Calculated properties

ionizing collision of an electron with a free CClBrI molecule producing CBrI + Cl⁺ + 2e
functional: r2SCAN-D4//ωB97X-D3(BJ)
remark: not checked against measurements
Eth (thermochemical, 0 K): 16.19 eV

the gas-phase dissociative ionization e⁻ + HfCpMe2 → HfMe2 + Cp⁺ + 2 e⁻
functional: B2GP-PLYP-D3(BJ)//ωB97X-D3(BJ)
remark: not checked against measurements; the spin-orbit correction may lower a closed shell slightly too much
Eth (thermochemical, 0 K): 12.76 eV

gas-phase dissociative electron attachment e⁻ + AlMe3(NH3) → AlMe3⁻ + NH3
functional: PBE0-D3(BJ)//ωB97X-D3(BJ)
remark: not checked against measurements
Eth (thermochemical, 0 K): 0.99 eV

the gas-phase dissociative electron attachment e⁻ + MgI(NH2) → MgI⁻ + NH2
functional: B2GP-PLYP-D3(BJ)//ωB97X-D3(BJ)
remark: not checked against measurements
Eth (thermochemical, 0 K): 1.79 eV

the gas-phase dissociative electron attachment e⁻ + MoCl6 → MoCl5 + Cl⁻
functional: PBE0-D3(BJ)//ωB97X-D3(BJ)
remark: not checked against measurements
Eth (thermochemical, 0 K): -2.21 eV

gas-phase ion-pair formation e⁻ + SnF4(OMe2) → SnF4⁻ + Me2O⁺ + e⁻
functional: r2SCAN-D4//ωB97X-D3(BJ)
remark: not checked against measurements
Eth (thermochemical, 0 K): 7.86 eV

gas-phase dissociative ionization e⁻ + HfMeCl → HfCl⁺ + CH3 + 2 e⁻
functional: B2GP-PLYP-D3(BJ)//ωB97X-D3(BJ)
remark: not checked against measurements
Eth (thermochemical, 0 K): 10.03 eV

gas-phase dissociative ionization e⁻ + AlCl(NEtMe) → AlCl⁺ + NEtMe + 2 e⁻
functional: B2GP-PLYP-D3(BJ)//ωB97X-D3(BJ)
remark: not checked against measurements
Eth (thermochemical, 0 K): 11.05 eV

the gas-phase ion-pair formation e⁻ + ScO(OH) → Sc(OH)⁺ + O⁻ + e⁻
functional: PBE0-D3(BJ)//ωB97X-D3(BJ)
remark: not checked against measurements
Eth (thermochemical, 0 K): 11.34 eV

gas-phase dissociative electron attachment e⁻ + Hdmap → CH3CH(CH2)OH + NMe2⁻, parent molecule: 1-dimethylamino-2-propanol
functional: B2GP-PLYP-D3(BJ)//ωB97X-D3(BJ)
remark: not checked against measurements
Eth (thermochemical, 0 K): 2.90 eV

gas-phase dissociative ionization e⁻ + NEtMe2 → CH3N(CH2)CH2CH3⁺ + H + 2 e⁻, parent molecule: ethyldimethylamine
functional: B2GP-PLYP-D3(BJ)//ωB97X-D3(BJ)
remark: this method's mean absolute error is over its lab check's limit
Eth (thermochemical, 0 K): 9.16 eV

dissociative electron capture by gaseous TaCl4(OH) to give TaCl3(OH) + Cl⁻
functional: PBE0-D3(BJ)//ωB97X-D3(BJ)
remark: not checked against measurements
Eth (thermochemical, 0 K): 0.31 eV

gas-phase dissociative electron attachment e⁻ + SiMe3(NEtMe) → SiMe3⁻ + NEtMe
functional: ωB97M-V//ωB97X-D3(BJ)
remark: not checked against measurements
Eth (thermochemical, 0 K): 3.18 eV

F atom elimination from SiFI2 upon gas-phase electron capture to leave the SiI2⁻ anion
functional: PBE0-D3(BJ)//ωB97X-D3(BJ)
remark: not checked against measurements
Eth (thermochemical, 0 K): 2.82 eV

the gas-phase dissociative ionization e⁻ + SiH2(NiPr2) → SiH(NiPr2) + H⁺ + 2 e⁻
functional: ωB97M-V//ωB97X-D3(BJ)
remark: not checked against measurements
Eth (thermochemical, 0 K): 15.48 eV

the gas-phase dissociative electron attachment e⁻ + Ti(SiCl3)Cl3 → Ti(SiCl3)Cl2 + Cl⁻
functional: PBE0-D3(BJ)//ωB97X-D3(BJ)
remark: not checked against measurements
Eth (thermochemical, 0 K): 0.17 eV

gas-phase ion-pair formation e⁻ + WCp(CO)2(NO) → W(CO)2(NO)⁺ + Cp⁻ + e⁻
functional: r2SCAN-D4//ωB97X-D3(BJ)
remark: not checked against measurements
Eth (thermochemical, 0 K): 10.87 eV

H⁻ formation from gaseous MnH(CO) by electron-induced ion-pair dissociation, leaving Mn(CO)⁺
functional: CCSD(T)//ωB97X-D3(BJ)
remark: not checked against measurements; spin-contaminated
Eth (thermochemical, 0 K): 8.25 eV

SiHF2⁺ + H + 2e⁻ channel in electron ionization of gaseous SiH2F2
functional: CCSD(T)//ωB97X-D3(BJ)
remark: not checked against measurements
Eth (thermochemical, 0 K): 12.46 eV

reaction SiH2(OH)(g) + e⁻ → SiH2(g) + OH⁺(g) + 2e⁻
functional: CCSD(T)//ωB97X-D3(BJ)
remark: not checked against measurements
Eth (thermochemical, 0 K): 17.15 eV

ionizing collision of an electron with a free MnCl2 molecule producing MnCl + Cl⁺ + 2e
functional: CCSD(T)//ωB97X-D3(BJ)
remark: not checked against measurements
Eth (thermochemical, 0 K): 17.40 eV

H atom elimination from HCHO upon gas-phase electron capture to leave the HCO⁻ anion
functional: PBE0-D3(BJ)//ωB97X-D3(BJ)
remark: not checked against measurements
Eth (thermochemical, 0 K): 3.38 eV

the gas-phase dissociative electron attachment e⁻ + W(CO)4(PF3) → W(CO)4 + PF3⁻
functional: ωB97M-V//ωB97X-D3(BJ)
remark: not checked against measurements
Eth (thermochemical, 0 K): 2.13 eV

gas-phase dissociative electron attachment e⁻ + MoO2Cl(OEt) → MoO2(OEt) + Cl⁻
functional: PBE0-D3(BJ)//ωB97X-D3(BJ)
remark: not checked against measurements
Eth (thermochemical, 0 K): 0.76 eV

gas-phase ion-pair formation e⁻ + RuCp(SiH3)(CO) → Ru(SiH3)(CO)⁺ (rearranged) + Cp⁻ + e⁻
functional: B2GP-PLYP-D3(BJ)//ωB97X-D3(BJ)
remark: not checked against measurements
Eth (thermochemical, 0 K): 9.83 eV

gas-phase ion-pair process e⁻ + AlCl(NH2) → AlCl⁺ + NH2⁻ + e⁻
functional: ωB97M-V//ωB97X-D3(BJ)
remark: not checked against measurements
Eth (thermochemical, 0 K): 10.91 eV

the gas-phase dissociative electron attachment e⁻ + TeCl(OMe) → Te(OMe) + Cl⁻
functional: B2GP-PLYP-D3(BJ)//ωB97X-D3(BJ)
remark: not checked against measurements
Eth (thermochemical, 0 K): -0.84 eV

electron-impact ion-pair formation from gas-phase P(NH2) giving P⁺ + NH2⁻
functional: r2SCAN-D4//ωB97X-D3(BJ)
remark: not checked against measurements; a ground state's spin is unsure
Eth (thermochemical, 0 K): 13.19 eV

CHFBr⁺ + H + 2e⁻ channel in electron ionization of gaseous CH2FBr
functional: PBE0-D3(BJ)//ωB97X-D3(BJ)
Eth (thermochemical, 0 K): 12.42 eV

O atom elimination from TaO2 upon gas-phase electron capture to leave the TaO⁻ anion
functional: B2GP-PLYP-D3(BJ)//ωB97X-D3(BJ)
remark: not checked against measurements; spin-contaminated
Eth (thermochemical, 0 K): 6.19 eV

gas-phase dissociative electron attachment e⁻ + AlMe(OAc) → AlMe + OAc⁻
functional: CCSD(T)//ωB97X-D3(BJ)
remark: not checked against measurements
Eth (thermochemical, 0 K): 0.98 eV

gas-phase dissociative ionization e⁻ + SiMeEt → SiEt + CH3⁺ + 2 e⁻
functional: CCSD(T)//ωB97X-D3(BJ)
remark: not checked against measurements
Eth (thermochemical, 0 K): 12.95 eV